Relaxed structures from a DFT study of interstitial Be at the threading mixed (a+c) dislocation in AlN (P63mc)

They can include metastable forms and reference structures, such as a clean host or a free molecule. Learned potentials proposed many of the starting structures, and made any amorphous part.

The defect in the dipole's cell (Al336BeN336, charge +2), relaxed in r2SCAN:
673
Lattice="18.421 -18.8895 1.8583 18.7425 18.8895 -2.6399 0 0 9.9566" pbc="T T T"
N 13.55 11.79 -1.615
N 22.899 11.662 -1.546
Al 27.48 7.258 -1.422
N 16.72 11.736 -1.431
N 19.841 11.697 -1.411
Al 25.936 9.871 -1.278
N 21.564 14.38 -1.272
N 15.311 14.491 -1.299
N 18.48 14.416 -1.222
Al 26.061 4.598 -1.055
Al 24.431 7.222 -1.088
Al 13.509 9.921 -1.103
Al 15.117 7.191 -0.976
Al 22.878 9.881 -1.001
Al 24.465 12.532 -1.022
N 20.387 17.1 -0.964
Al 18.264 7.209 -0.872
Al 21.367 7.208 -0.909
Al 16.669 9.908 -0.911
Al 19.795 9.894 -0.879
Al 15.163 12.641 -0.873
N 17.297 17.151 -0.945
Al 27.88 2.046 -0.757
Al 16.834 4.51 -0.789
Al 19.954 4.52 -0.767
Al 23.026 4.535 -0.847
Al 18.319 12.596 -0.767
Al 21.416 12.574 -0.814
Al 24.823 1.881 -0.685
Al 34.494 0.967 -0.633
Al 31.441 1.178 -0.626
Al 18.672 1.82 -0.579
Al 21.754 1.829 -0.608
Al 16.981 15.331 -0.57
Al 20.085 15.286 -0.561
Al 29.546 -0.459 -0.527
Al 26.564 -0.734 -0.419
N 31.842 4.642 -0.339
Al 18.908 18.009 -0.259
Al 9.439 0.455 -0.068
Al 33.4 3.676 -0.096
N 7.095 4.421 -0.005
N 30.35 -4.266 0.149
Al 28.564 -3.454 0.123
Al 6.551 0.783 0.06
Al 3.494 0.871 0.069
Al 27.17 -6.296 0.182
Al 13.177 -3.68 0.226
N 28.974 4.657 0.315
N 8.84 7.11 0.323
Al 5.428 3.541 0.395
N 10.376 4.274 0.493
N 27.434 7.264 0.454
N 10.42 9.936 0.506
Al 30.368 -6.132 0.645
N 8.72 -4.659 0.626
Al 8.619 3.434 0.611
N 25.897 9.892 0.605
Al 11.769 -6.366 0.698
Al 30.534 3.886 0.727
Al 7.195 6.21 0.713
N 11.968 7.118 0.682
N 7.174 -7.266 0.784
N 26.048 4.574 0.824
N 24.412 7.221 0.799
N 13.538 9.918 0.813
N 32.614 -1.603 0.931
Al 29.011 6.428 0.867
N 15.133 7.18 0.936
N 22.852 9.895 0.891
N 24.414 12.569 0.864
Al 10.258 -9.009 0.964
Al 10.274 -3.863 0.99
N 13.678 4.41 0.977
N 23.034 4.522 1.044
N 18.272 7.203 1.031
N 21.364 7.206 0.986
Al 27.47 9.025 1.027
N 16.674 9.912 0.996
N 19.784 9.904 1.019
N 15.18 12.655 1.041
N 27.94 1.974 1.115
N 16.855 4.49 1.118
N 19.97 4.507 1.132
Al 10.362 6.121 1.064
N 18.301 12.617 1.135
N 21.38 12.601 1.082
Al 8.747 -6.404 1.194
N 5.824 -4.568 1.165
Al 32.235 -3.425 1.153
N 31.448 1.366 1.25
N 24.845 1.862 1.213
Al 11.944 8.958 1.24
N 29.556 -0.469 1.32
N 34.488 1.027 1.276
N 12.5 1.613 1.333
N 15.603 1.762 1.317
N 18.696 1.802 1.323
N 21.777 1.812 1.292
Al 25.977 6.365 1.297
N 20.038 15.323 1.338
N 16.964 15.358 1.332
N 26.535 -0.726 1.443
Al 27.605 3.763 1.382
Al 13.56 6.249 1.441
Al 24.41 8.997 1.366
Al 13.582 11.707 1.439
N 7.793 -1.962 1.498
N 20.502 -0.901 1.524
N 23.559 -0.878 1.502
Al 22.924 6.319 1.542
Al 15.1 8.993 1.496
Al 22.919 11.658 1.543
N 4.725 -1.83 1.609
N 11.317 -1.33 1.63
N 14.348 -0.995 1.632
N 17.429 -0.918 1.564
Al 34.263 -0.809 1.627
Al 12.159 3.437 1.551
Al 24.595 3.664 1.635
Al 16.722 6.303 1.613
Al 19.842 6.311 1.641
Al 18.237 9.001 1.603
Al 21.339 8.993 1.56
Al 16.731 11.701 1.638
N 18.864 18.051 1.638
N 22.316 -14.386 1.716
N 19.193 -14.344 1.726
Al 7.386 -3.743 1.725
N 19.227 -3.613 1.746
N 22.299 -3.61 1.72
Al 15.32 3.579 1.726
Al 19.848 11.682 1.668
N 25.34 -3.559 1.752
Al 31.313 -0.518 1.759
N 9.412 0.49 1.795
Al 18.448 3.612 1.78
Al 21.54 3.62 1.75
N 33.373 3.772 1.776
Al 15.388 14.43 1.761
Al 21.562 14.358 1.812
N 16.125 -14.291 1.874
N 20.925 -11.689 1.871
N 24.077 -11.735 1.938
N 22.547 -9.02 1.934
N 20.934 -6.318 1.87
N 24.061 -6.313 1.913
N 16.168 -3.635 1.856
N 6.559 0.825 1.949
Al 23.35 0.941 1.929
Al 26.433 1.079 1.882
Al 29.604 1.439 1.924
Al 18.49 14.385 1.853
Al 18.839 -17.983 1.955
N 17.823 -11.655 1.962
N 19.425 -8.997 1.951
N 17.839 -6.312 1.952
Al 4.4 -3.638 1.985
N 28.299 -3.317 1.98
Al 28.156 -1.427 1.982
Al 14.124 0.833 2.012
N 3.509 0.9 1.967
Al 17.19 0.897 1.991
Al 20.268 0.912 1.971
N 16.338 -8.987 2.117
N 25.691 -9.032 2.07
N 27.203 -6.307 2.086
N 13.151 -3.758 2.093
Al 33.042 1.991 2.061
Al 17.311 17.116 2.134
Al 20.378 17.074 2.113
Al 20.726 -15.297 2.216
N 14.756 -11.622 2.226
N 14.778 -6.343 2.173
Al 18.999 -1.801 2.202
Al 22.063 -1.791 2.172
Al 25.125 -1.726 2.173
Al 11.171 0.524 2.179
Al 17.654 -15.266 2.292
Al 26.879 -4.503 2.347
Al 15.938 -1.825 2.278
Al 9.485 -1.484 2.334
Al 6.345 -1.012 2.282
Al 3.245 -0.921 2.343
N 5.451 3.579 2.302
Al 19.368 -12.585 2.446
Al 22.469 -12.618 2.428
N 13.267 -8.975 2.432
Al 17.728 -4.509 2.445
Al 20.783 -4.508 2.37
Al 23.854 -4.491 2.394
Al 12.896 -1.968 2.391
Al 20.978 -9.905 2.509
Al 19.398 -7.204 2.517
Al 22.496 -7.215 2.49
N 8.636 3.445 2.502
N 30.401 3.7 2.5
Al 16.311 -12.547 2.627
N 11.724 -11.598 2.644
Al 17.896 -9.885 2.608
Al 24.098 -9.936 2.563
Al 25.624 -7.219 2.611
N 11.717 -6.341 2.576
N 30.459 -6.138 2.591
Al 14.714 -4.552 2.644
N 7.227 6.236 2.622
Al 16.341 -7.206 2.681
Al 8.192 1.598 2.656
Al 5.111 1.747 2.662
Al 2.029 1.803 2.666
N 28.954 6.384 2.743
Al 27.248 -9.946 2.774
N 10.208 -8.992 2.844
N 10.146 -3.656 2.762
Al 31.962 4.616 2.78
Al 14.837 -9.858 2.861
Al 28.808 -7.118 2.923
N 27.424 8.996 2.909
Al 13.288 -12.49 3.009
Al 13.297 -7.206 2.997
N 10.418 6.131 2.986
N 8.691 -6.356 3.073
Al 11.703 -4.551 3.094
N 32.283 -3.447 3.052
Al 7.099 4.38 3.057
Al 11.791 -9.846 3.248
N 25.931 6.321 3.183
N 11.978 8.966 3.156
N 27.522 3.67 3.251
N 24.375 8.975 3.254
Al 10.265 -7.24 3.439
Al 30.824 -4.497 3.387
N 12.14 3.451 3.443
Al 29.059 4.653 3.405
N 13.585 6.243 3.351
N 22.89 6.289 3.435
Al 8.809 7.092 3.382
N 15.113 9.001 3.406
N 13.592 11.749 3.352
N 22.902 11.661 3.432
N 34.241 -0.775 3.519
N 24.547 3.612 3.526
N 16.718 6.293 3.518
N 19.821 6.293 3.54
N 18.235 9.002 3.505
N 21.321 8.984 3.455
N 16.741 11.719 3.544
N 7.285 -3.658 3.59
Be 27.998 -3.097 3.583
N 31.319 -0.578 3.617
N 15.3 3.561 3.633
N 21.502 3.586 3.649
Al 10.417 4.295 3.577
Al 27.476 7.261 3.553
Al 10.384 9.915 3.56
N 19.849 11.692 3.566
Al 8.839 -4.618 3.744
N 18.419 3.587 3.683
Al 11.949 7.118 3.743
Al 25.936 9.872 3.699
N 21.574 14.378 3.706
N 15.406 14.465 3.673
N 23.326 0.899 3.833
N 26.426 1.009 3.792
N 29.547 1.281 3.81
N 18.508 14.409 3.755
N 18.848 -17.95 3.855
Al 7.223 -7.246 3.881
N 4.332 -3.592 3.876
N 28.132 -1.523 3.86
N 14.099 0.799 3.907
N 17.16 0.865 3.89
N 20.238 0.877 3.872
Al 26.06 4.594 3.921
Al 24.431 7.221 3.89
Al 13.525 9.898 3.887
Al 32.679 -1.668 4.026
N 32.999 2.029 3.951
Al 13.654 4.448 4.039
Al 15.121 7.184 4.005
Al 22.879 9.88 3.978
Al 24.466 12.532 3.956
N 17.323 17.142 4.038
N 20.397 17.099 4.015
N 20.742 -15.268 4.119
N 18.97 -1.835 4.102
N 22.053 -1.824 4.075
N 25.143 -1.764 4.083
N 11.153 0.556 4.054
Al 23.026 4.534 4.133
Al 18.267 7.205 4.107
Al 21.368 7.206 4.07
Al 16.677 9.898 4.07
Al 19.799 9.891 4.1
Al 15.196 12.621 4.109
N 17.656 -15.232 4.187
N 15.902 -1.864 4.174
N 9.43 -1.38 4.236
N 6.286 -0.957 4.184
N 3.19 -0.874 4.242
Al 27.924 2.035 4.223
Al 16.835 4.508 4.19
Al 19.955 4.519 4.212
Al 18.33 12.591 4.211
Al 21.42 12.573 4.164
N 19.368 -12.563 4.343
N 22.486 -12.588 4.331
Al 5.841 -4.59 4.263
N 17.695 -4.536 4.339
N 20.781 -4.527 4.271
N 23.917 -4.499 4.304
N 27.117 -4.327 4.302
N 12.879 -2.022 4.269
Al 29.586 -0.567 4.339
Al 34.495 0.968 4.35
Al 31.388 1.199 4.346
Al 24.83 1.885 4.305
N 20.98 -9.892 4.409
N 19.382 -7.209 4.413
N 22.506 -7.211 4.394
Al 12.501 1.676 4.404
Al 15.587 1.791 4.392
Al 18.674 1.82 4.4
Al 21.757 1.83 4.372
Al 17.021 15.321 4.419
Al 20.097 15.284 4.419
N 16.295 -12.52 4.513
N 17.878 -9.875 4.5
N 24.125 -9.909 4.471
N 25.688 -7.165 4.522
N 14.656 -4.587 4.528
N 8.141 1.663 4.547
Al 17.371 -17.043 4.579
N 16.302 -7.217 4.569
Al 7.742 -2.038 4.597
Al 17.414 -0.894 4.643
Al 20.488 -0.884 4.604
Al 23.556 -0.857 4.584
Al 26.603 -0.731 4.567
N 1.979 1.845 4.564
N 5.067 1.795 4.561
N 31.917 4.731 4.633
N 14.8 -9.862 4.746
N 27.284 -9.937 4.69
Al 4.701 -1.862 4.687
Al 11.29 -1.209 4.726
Al 14.336 -0.952 4.708
Al 18.918 18.006 4.721
Al 19.241 -14.373 4.808
Al 22.343 -14.413 4.79
N 28.867 -7.09 4.841
Al 19.222 -3.594 4.826
Al 22.309 -3.588 4.802
Al 25.447 -3.527 4.847
N 13.244 -12.502 4.884
Al 20.945 -11.698 4.95
N 13.24 -7.233 4.881
Al 20.929 -6.303 4.947
Al 16.17 -3.607 4.941
Al 9.44 0.455 4.911
Al 33.416 3.696 4.875
Al 16.21 -14.313 4.971
Al 17.868 -11.661 5.049
Al 24.076 -11.742 5.007
Al 19.44 -8.99 5.033
Al 22.544 -9.013 5.01
Al 17.847 -6.295 5.035
Al 24.048 -6.293 4.984
N 11.62 -4.63 4.962
Al 6.552 0.783 5.038
Al 3.496 0.87 5.047
N 7.095 4.421 4.973
N 11.743 -9.871 5.129
Al 25.684 -9.011 5.137
Al 16.371 -8.976 5.205
Al 27.221 -6.166 5.154
N 30.734 -4.351 5.228
Al 13.179 -3.679 5.204
Al 14.824 -11.625 5.314
N 10.207 -7.272 5.317
Al 14.801 -6.318 5.267
N 28.937 4.719 5.267
N 8.839 7.109 5.3
Al 5.429 3.54 5.373
N 27.419 7.285 5.433
Al 13.314 -8.977 5.526
N 10.376 4.274 5.471
N 10.415 9.923 5.476
N 8.721 -4.658 5.603
Al 8.62 3.433 5.589
Al 30.548 4.106 5.612
N 25.891 9.9 5.584
Al 11.787 -11.609 5.742
Al 11.769 -6.365 5.675
Al 30.433 -6.232 5.688
Al 29.469 -3.174 5.737
Al 7.195 6.209 5.691
N 11.968 7.117 5.66
N 7.175 -7.266 5.761
N 26.045 4.574 5.802
Al 28.995 6.472 5.844
N 24.409 7.222 5.777
N 13.537 9.925 5.801
N 24.411 12.572 5.843
Al 10.256 -9.007 5.94
N 32.683 -1.631 5.927
N 15.133 7.182 5.916
N 22.85 9.896 5.869
Al 10.275 -3.862 5.967
N 13.679 4.41 5.955
N 23.043 4.514 6.025
Al 10.363 6.12 6.041
N 18.273 7.203 6.01
N 21.365 7.204 5.965
Al 27.464 9.04 6.008
N 16.675 9.913 5.976
N 19.784 9.904 5.999
N 15.175 12.651 6.016
N 5.827 -4.569 6.143
N 29.684 -1.344 6.075
N 28.041 1.974 6.119
N 16.857 4.49 6.097
N 19.975 4.505 6.111
N 18.298 12.617 6.113
N 21.377 12.602 6.06
Al 8.747 -6.404 6.172
Al 32.397 -3.455 6.198
N 34.496 1.004 6.249
N 24.898 1.835 6.203
Al 11.944 8.959 6.218
N 31.352 1.217 6.253
N 12.502 1.613 6.311
N 15.607 1.762 6.295
N 18.704 1.801 6.302
N 21.798 1.806 6.273
Al 27.604 3.776 6.344
Al 25.972 6.368 6.275
Al 24.408 8.998 6.344
N 16.932 15.349 6.322
N 20.027 15.322 6.318
Al 13.56 6.25 6.419
Al 13.557 11.742 6.426
N 17.317 -17.003 6.477
N 7.795 -1.962 6.476
N 17.437 -0.917 6.543
N 20.522 -0.903 6.503
N 23.61 -0.889 6.481
N 26.713 -0.825 6.475
Al 12.161 3.437 6.529
Al 22.925 6.315 6.52
Al 15.096 9 6.477
Al 21.338 8.992 6.538
Al 22.916 11.659 6.522
N 4.729 -1.83 6.587
N 11.319 -1.329 6.608
N 14.352 -0.994 6.61
Al 34.282 -0.823 6.613
Al 24.607 3.648 6.614
Al 16.722 6.305 6.592
Al 19.843 6.31 6.62
Al 18.236 9.003 6.582
Al 16.722 11.706 6.617
Al 19.844 11.683 6.647
N 18.85 18.048 6.618
N 22.319 -14.385 6.694
N 19.199 -14.342 6.704
Al 7.388 -3.743 6.704
N 19.244 -3.611 6.724
N 22.348 -3.608 6.702
Al 31.253 -0.637 6.725
Al 15.322 3.579 6.704
Al 21.546 3.616 6.729
N 33.358 3.725 6.741
N 20.929 -11.686 6.85
N 20.942 -6.314 6.847
N 16.175 -3.633 6.834
N 25.52 -3.59 6.767
N 9.413 0.489 6.773
Al 26.522 1.035 6.849
Al 18.451 3.612 6.758
Al 15.32 14.427 6.752
Al 18.472 14.385 6.833
Al 21.555 14.359 6.791
Al 18.841 -17.982 6.932
N 16.147 -14.279 6.857
N 24.079 -11.732 6.916
N 17.833 -11.648 6.941
N 19.43 -8.992 6.93
N 22.55 -9.016 6.913
N 17.845 -6.307 6.929
N 24.07 -6.315 6.887
N 6.56 0.824 6.927
N 3.511 0.9 6.945
Al 20.281 0.911 6.948
Al 23.379 0.932 6.908
N 25.698 -9.026 7.043
Al 4.405 -3.639 6.964
Al 14.126 0.833 6.99
Al 17.195 0.897 6.969
Al 33.023 1.927 6.998
N 16.347 -8.976 7.094
N 27.226 -6.264 7.079
N 13.154 -3.756 7.071
Al 25.185 -1.749 7.147
Al 29.757 1.924 7.05
Al 17.288 17.113 7.111
Al 20.368 17.073 7.092
Al 20.73 -15.297 7.195
N 14.782 -11.592 7.199
N 14.781 -6.339 7.151
Al 19.011 -1.8 7.18
Al 22.092 -1.791 7.151
Al 11.172 0.524 7.158
Al 17.663 -15.264 7.272
Al 20.809 -4.504 7.345
N 28.747 -3.605 7.316
Al 15.944 -1.824 7.256
Al 28.216 -1.692 7.268
Al 9.487 -1.485 7.312
Al 6.346 -1.013 7.261
Al 3.249 -0.922 7.322
N 5.45 3.578 7.28
Al 19.372 -12.583 7.425
Al 22.472 -12.617 7.406
N 13.272 -8.967 7.41
Al 17.738 -4.505 7.422
Al 23.93 -4.493 7.357
Al 12.898 -1.967 7.369
N 30.395 3.697 7.365
Al 20.981 -9.902 7.487
Al 24.102 -9.931 7.538
Al 19.404 -7.199 7.494
Al 22.503 -7.209 7.469
N 8.636 3.443 7.48
Al 16.321 -12.538 7.604
N 11.731 -11.583 7.626
Al 17.901 -9.88 7.586
Al 25.64 -7.203 7.569
N 11.718 -6.338 7.554
N 30.445 -6.18 7.577
Al 14.718 -4.549 7.622
Al 27.102 -4.471 7.592
Al 8.193 1.597 7.634
Al 5.111 1.746 7.641
Al 2.029 1.801 7.644
N 7.225 6.232 7.6
Al 16.347 -7.198 7.659
N 10.146 -3.653 7.739
N 28.961 6.372 7.723
Al 27.246 -9.949 7.752
Al 14.848 -9.84 7.84
N 10.206 -8.985 7.821
Al 31.98 4.575 7.763
Al 28.809 -7.139 7.9
N 27.426 8.993 7.889
Al 13.322 -12.43 7.989
Al 13.299 -7.199 7.975
Al 7.099 4.377 8.036
N 10.418 6.129 7.964
N 8.69 -6.352 8.051
Al 11.704 -4.547 8.071
N 32.205 -3.472 8.06
N 11.975 8.962 8.135
Al 11.792 -9.831 8.225
Al 30.498 -4.368 8.236
N 27.532 3.681 8.216
N 25.932 6.322 8.16
N 24.375 8.976 8.232
N 13.585 6.243 8.329
Al 10.265 -7.234 8.417
N 12.14 3.451 8.421
Al 29.07 4.658 8.416
N 22.891 6.29 8.413
Al 8.807 7.087 8.361
N 15.103 9.014 8.385
N 21.319 8.986 8.433
N 34.209 -0.783 8.506
N 24.551 3.61 8.502
N 16.715 6.298 8.496
N 19.82 6.295 8.519
N 18.229 9.008 8.484
Al 10.384 9.905 8.543
N 7.284 -3.657 8.569
N 31.234 -0.591 8.597
N 15.299 3.561 8.611
N 21.502 3.585 8.627
Al 10.417 4.294 8.555
Al 8.839 -4.615 8.723
N 26.421 0.992 8.738
N 18.418 3.588 8.661
Al 11.949 7.117 8.72
N 18.851 -17.953 8.833
N 20.235 0.876 8.848
N 23.321 0.893 8.807
N 29.563 1.365 8.801
Al 7.22 -7.241 8.861
N 4.327 -3.591 8.855
N 14.098 0.799 8.885
N 17.158 0.864 8.867
N 33.011 2.014 8.881
N 22.044 -1.828 9.049
N 25.124 -1.785 9.039
Al 32.62 -1.678 8.982
N 11.152 0.556 9.032
Al 13.655 4.448 9.017
N 20.74 -15.27 9.097
N 18.966 -1.836 9.078
N 28.184 -1.629 9.123
N 17.654 -15.24 9.167
Al 5.838 -4.588 9.242
N 20.769 -4.532 9.244
N 12.877 -2.023 9.247
N 15.9 -1.865 9.152
N 9.428 -1.38 9.215
N 6.283 -0.957 9.163
N 3.184 -0.874 9.221
N 19.364 -12.567 9.322
N 22.482 -12.594 9.309
N 17.69 -4.538 9.316
N 23.885 -4.52 9.257
N 20.974 -9.897 9.387
N 24.113 -9.925 9.446
N 19.376 -7.213 9.391
N 22.494 -7.219 9.373
Al 12.501 1.676 9.382
Al 15.586 1.791 9.37
N 16.285 -12.535 9.492
N 17.872 -9.882 9.479
N 16.298 -7.223 9.548
N 25.646 -7.218 9.484
N 14.654 -4.589 9.506
N 27.043 -4.468 9.501
N 8.14 1.663 9.525
N 1.977 1.843 9.543
N 5.066 1.795 9.54
Al 17.37 -17.05 9.557
Al 7.74 -2.037 9.576
Al 17.412 -0.894 9.621
Al 20.482 -0.885 9.581
Al 23.545 -0.862 9.56
N 14.795 -9.875 9.728
N 27.279 -9.948 9.671
Al 4.697 -1.861 9.666
Al 11.289 -1.209 9.704
Al 14.334 -0.953 9.687
Al 19.237 -14.377 9.787
Al 22.341 -14.417 9.768
N 28.84 -7.133 9.818
Al 19.215 -3.596 9.803
Al 22.292 -3.596 9.771
Al 25.377 -3.545 9.819
Al 16.196 -14.335 9.943
N 13.238 -12.536 9.868
Al 20.941 -11.702 9.927
N 13.239 -7.236 9.859
Al 20.922 -6.306 9.924
N 11.619 -4.631 9.939
Al 16.167 -3.608 9.92
Al 24.07 -11.751 9.985
Al 17.861 -11.669 10.026
Al 19.435 -8.995 10.011
Al 22.538 -9.02 9.986
Al 17.843 -6.298 10.014
Al 24.035 -6.306 9.957
N 11.743 -9.877 10.106
Al 25.666 -9.038 10.112
Al 16.367 -8.983 10.186
Al 14.799 -6.32 10.246
Al 14.82 -11.641 10.302
N 10.207 -7.274 10.296
Al 13.313 -8.98 10.506
Al 11.79 -11.614 10.725
N 17.317 -17.007 11.455
